DFT results

Q: What does ωB97M-V//ωB97X-D3(BJ) give for the gas-phase dissociation CrO2Et2⁺ (rearranged) → CrO2Et⁺ + C2H5 (remark: not checked against measurements; unsure, as CCSD(T) disagrees)?
A: The 0 K dissociation energy is 3.27 eV.

Q: What does r²SCAN+rVV10 give for the reaction La-O + NH3 → La-NH2 + H-O of one molecule with one La-O bond in amorphous La2Si2O7 network (at one 2.68 Å bond picked as typical, with the attacked La bonded to 7 O, and the leaving O to 1 Si and 3 La at angles of 88°, 102° and 105° to the bond, with the molecule beside it, before it reacts) (remark: a learned potential made the glass; other bonds change too)?
A: The La···O separation of the attacked centre and the leaving atom is 5.16 Å, the La···N separation of the attacked centre and the guest molecule's N is 2.42 Å, the N(molecule)–H(transferred) distance is 1.02 Å and the interatomic distance between the departing O and the migrating H is 2.29 Å.

Q: What does r²SCAN+rVV10 on rescaled rev-vdW-DF2 geometries give for outward diffusion of H at the Co/Si-terminated CoSi2(110) surface (the most weakly bound atom of an adsorbed layer of 9.9 H atoms/nm² (8 per cell), with the others left on the surface, from its most stable site up to 2.15 Å deep to that on the surface) (remark: not checked against measurements; the saddle leads to a state with another adatom moved)?
A: The energy barrier for the entire pathway, neglecting zero-point vibrational energy is 0.06 eV.

Task: estimate the r²SCAN result for an O atom (bonded to 2 In and 1 Zn; 3.08 Å from the defect) at an O vacancy (charge +2; the missing O was bonded to 2 In and 2 Zn; nearest metals Zn at 2.4 Å, In at 2.6 Å, Zn at 2.6 Å, In at 2.7 Å and In at 3.3 Å) in amorphous multicomponent oxide with In, Ga and Zn cations in a mole ratio of 5:1:3 (remark: such values missed their lab check; a learned potential made the glass; includes a lasting rearrangement of the glass).
Answer: electric quadrupole coupling constant C_Q of the O-17 nucleus 4.99 MHz and η_Q 0.39

Q: What does ωB97M-V//ωB97X-D3(BJ) give for the gas-phase reaction TaHCl4 + H2 → TaH2Cl3 + HCl (remark: this method missed its lab check on transition metals' reaction enthalpies)?
A: The enthalpy of reaction at 298 K is 129.4 kJ/mol, the reaction free energy ΔG at 100 °C and 1 bar is 119.2 kJ/mol, the reaction free energy ΔG at 200 °C and 1 bar is 116.7 kJ/mol, the reaction free energy ΔG at 300 °C and 1 bar is 114.4 kJ/mol and the reaction free energy ΔG at 400 °C and 1 bar is 112.3 kJ/mol.

Task: estimate the RPBE on r²SCAN geometries result for Sb migration by the vacancy mechanism in TiSi [Pnma] (on Si's site, paired with a vacancy of Si, axes b < c < a) (remark: not checked against measurements; activation energies built on it missed their lab check).
Answer: energy barrier for migration parallel to [010] 3.61 eV, E_m (3D), upper bound 3.85 eV and peak energy of the highest impurity–vacancy exchange step, measured from the most strongly bound impurity–vacancy pair 0.42 eV

Q: What does r²SCAN+rVV10 give for a slab model of the orthorhombic Pca21 HfO2 (101) surface (free-standing, 8 cation layers) (polar axis c, with 5 H2O taken up on each face per 36 Å² cell) (remark: not checked against measurements; includes the effect of the field from its faces' net charge)?
A: The half the slab's total excess 2D stress perpendicular to the 5.01 Å lattice vector (tensile positive) is -1.33 N/m and the magnitude of the excess shear stress per face along the 5.01 Å cell edge is 0.43 N/m.

Task: estimate the r²SCAN ΔSCF on r²SCAN+rVV10 geometries result for a C atom (bonded to 3 H and C; one of 2 alike) of intact adsorbed acetylacetone (enol) on bare α-Al2O3(1-102) (coverage 0.82 per nm²) (remark: at best metastable, as a reacted form is lower).
Answer: C 1s BE (vs. E_vac of the adsorbate-free surface, one-point calibration to experiment) 291.36 eV

Task: estimate the PBEsol ΔSCF on r²SCAN+rVV10 geometries result for an N atom (in N2, which has no bond to the surface; bonded to N; one of 2 alike) of reacted N2O (split into N2 (with no bond to the surface) and O (on Ga)) on pristine GaAs(110) (coverage 0.74 per nm²) (remark: not checked against measurements; other products may be lower; less sure, as electrons probably drifted into a level that the hole pulls down; a charge-transfer final state, so the main line may lie higher).
Answer: chemical shift ΔE_b of the nitrogen 1s binding energy relative to nitrogen bonded to nitrogen in N2O vapour -2.48 eV

Task: estimate the HSE06 result for Al on Ga's site near the interface of pseudomorphic Al0.25Ga0.75N on GaN(0001) (4.2 Å into the GaN from interface 2, the N face, (000-1), of GaN against Al0.25Ga0.75N, at a site bonded to 4 N) (remark: one site in one model; shallow levels aren't counted).
Answer: stable charge from the valence band maximum to the conduction band minimum of GaN 0.00 e

Task: estimate the r²SCAN result for a near-interface V_Si at SiO2/relaxed Si0.75Ge0.25(001) (1.2 Å into the Si0.75Ge0.25 from interface 1, at a site bonded to 1 Ge + 1 O + 2 Si) (remark: one site in one model; includes a wider rearrangement of the stack; the carrier is trapped on other atoms nearby; its rebonding leaves an atom further out short of a bond; not converged with the cell's size; the same calculation in HSE06 missed its lab check).
Answer: effective correlation energy U for defect charge q = 0 0.76 eV

Task: estimate the LAK on r²SCAN geometries result for an O atom (bonded to 3 Ga; to 3 Ga and 1 Zn without the defect; 3.93 Å from the defect) at an O vacancy with one H 2.4 Å away (charge -1; as H on metal; the missing O was bonded to 3 Ga; the metals nearest to the vacant site are Ga at 1.4 Å, Zn at 2.0 Å, Ga at 2.3 Å, Zn at 3.0 Å and Ga at 3.2 Å) in amorphous In-Ga-Zn oxide (In:Ga:Zn = 1:2:1) (remark: such values missed their lab check; a learned potential made the glass; metals trap two of the electrons, and in HSE06 such forms are almost never as stable as charge +1).
Answer: electric quadrupole coupling constant C_Q of the O-17 nucleus 3.78 MHz

Q: What does RPBE give for niobium carbide (NbC) [Fm-3m] (in tension along [110], other stresses relaxed) (remark: past the first instability in r2SCAN)?
A: The true tensile stress σ at ε = 40% is 54.5 GPa, the true tensile stress σ at ε = 42.5% is 53.9 GPa and the true tensile stress σ at ε = 45% is 53.0 GPa.

Q: What does rev-vdW-DF2//r²SCAN+rVV10 give for the etch step (*NH)2(*O)SiF + CH3F(g) → (*NH)2SiF2 + *OCH3 (CH3F breaking the Si-O back bond; NH in place of two of the site's O neighbours) on single-silanol-terminated (101) surface of α-cristobalite SiO2 with a hydroxyl density of 4.9 nm⁻² (1.63 nm² cell) (remark: not checked against measurements)?
A: The reaction energy from separated reactants to product is 0.57 eV.

Task: estimate the r²SCAN+rVV10 result for calcium and tungsten co-doped ZrO2, monoclinic P21/c polymorph, 3.12% and 3.12% of cation sites respectively (stress-free, one quasi-random Zr30CaWO64 cell).
Answer: mean static dielectric constant at fixed strain 20.3, smallest principal component of the clamped static dielectric tensor 16.4, intermediate principal component of the static permittivity tensor (clamped) 21.5 and largest principal static dielectric constant at fixed strain 23.1

Q: What does PBE0-D3(BJ) on r²SCAN+rVV10 geometries give for the reaction Si-O + NH3 → Si-NH2 + H-O of one molecule with one Si-O bond in amorphous HfSiO4 network (at one 1.59 Å bond picked for a low transition state, with the attacked Si bonded to 4 O, and the leaving O to 1 Si and 1 Hf at an angle of 117° to the bond) (remark: barely checked against measurements; a learned potential made the glass; other bonds change too; probably about 0.2 eV too low, to judge by coupled cluster on molecules; the search is unsure in glasses with a metal; includes the molecule's move from another atom, where it may react more easily; the attacked bond doesn't fully break)?
A: The energy barrier relative to the most stable pre-reaction complex at the bond is 1.68 eV.